{"formula": "ordered Mg0.75Cd0.25O", "sg": "Cmmm", "case": "pressure: 15 GPa", "xc": "PBEsol", "remark": "without LO-TO splitting", "top optical phonon [cm⁻¹]": 634}